Q: What does r2SCAN give for the (0 0 1) intermetallic Pd8Al surface [#139] (7.7-Å-thick slab)?
A: The γ_surf is 1.7 J/m².